Computed values

formula & space group & system & functional & remark & result \\
\hline
(10-10)-oriented YAl$_{2}$N$_{3}$ surface & P-3m1 & 5.4-Å-thick slab & DFT (PBE) & - & calculated electronic band gap 0.00 eV \\
Zr$_{4}$C$_{3}$N & R-3m & boron replacing nitrogen, 1 in every 4 substituted & DFT (PBE) & - & density of electronic states g(E) within roughly 0.4 eV on either side of the Fermi level 0.169 states/eV per atom \\
Ta$_{5}$NbN$_{6}$ & P-6 & neutral missing nitrogen atom, 36-atom supercell, referenced to the pure elements & DFT (PBE) & doubtful: it includes the strain energy of another functional's geometry & defect formation energy 3.45 eV \\
YNbO4 & P21 & (100) surface, 10.4 Å film & MACE-MPA-0 (machine-learned potential) & - & E$_{surf}$ 0.85 J m-2 \\
SnSb$_{2}$Te$_{4}$ & R-3m & nanosheet, number of layers: 2 & LAK & - & ionization potential 4.49 eV \\
(11-20)-oriented ordered Cd$_{0.4}$Zn$_{0.6}$S$_{0.8}$Se$_{0.2}$ surface & R3m & 4.0-Å-thick slab & DFT (r2SCAN) & doubtful: it includes the strain energy of another functional's geometry & E$_{surf}$ 0.36 J m-2 \\
Sc$_{4}$AlGaN$_{6}$ & C2/m & - & r²SCAN+D3(BJ) & - & isotropic shear modulus μ (Hill approximation) 152.8 GPa; Hill-averaged Young's modulus 374.0 GPa; Sc$_{2}$AlN$_{3}$–Sc$_{2}$GaN$_{3}$ mixing energy (Immm endmembers as reference) -1.049 meV/atom; Voigt-Reuss-Hill Poisson ratio ν$_{VRH}$ 0.224; polycrystalline longitudinal sound velocity 9.494 km s⁻¹; transverse wave speed c$_{T}$ in a polycrystalline solid 5.665 km s⁻¹ \\
ordered BiSbS$_{0.5}$Te$_{0.5}$Se$_{2}$ & Pm & nanosheet, 1 layer thick & DFT-LDA & doubtful & ionization potential 5.81 eV \\
(010)-oriented ordered Sn$_{0.5}$Si$_{0.5}$O$_{2}$ surface & Cmmm & 9.7-Å-thick slab & DFT (PBE) & - & ionization potential 6.92 eV \\
cesium calcium hydride & R-3m & yttrium replacing calcium, -1% biaxial strain in the (111) plane (indexed on the ordered cell), 1 in 7 & DFT-LDA & - & substitutional energy 0.83 eV \\
Ga5AlP6 & P3m1 & - & PBE0@PBE & - & calculated largest eigenvalue gap in the neighborhood of the Fermi level 2.798 eV; calculated electronic gap between occupied and empty levels 2.798 eV \\
zinc selenate & P2/c & - & DFT (PBE) & - & mean atomic volume 10.6 Å³/atom \\